First-principles data

compound; space group; system; method; remark; result
cubic Ca1 F2; Fm-3m, no. 225; point defect Y(Ca); HSE06; this method missed its lab check on levels; "E_ZPL (hole capture, initial charge 0) 8.85 eV; structural relaxation energy after a defect of charge 0 captures a hole 1.65 eV; mean phonon energy of the q → q + 1 hole-capture transition with q = 0 47 meV; lower limit of the Huang-Rhys parameter for hole capture at q = 0 35.4; classical hole capture barrier (q = 0) 7.84 eV; free-to-bound emission peak (radiative hole capture, initial q = 0) 7.20 eV"
Si(111), with one H on each top Si atom; -; etch step (*Si)GeH2(OH) + H2O(g) → *SiH + GeH2(OH)2(g) (H2O breaking the last Ge-Si back bond), 1.15 nm² cell; RPBE//r2SCAN+rVV10; "not checked against measurements; the reference surface relaxed to a lower form"; "reactant adsorption energy (negative if bound) -0.12 eV; ΔE (separated reactants → separated products) -0.10 eV; energy of reaction from infinitely separated reactants to surface-bound products prior to desorption -0.02 eV; E_des of the gaseous product -0.09 eV"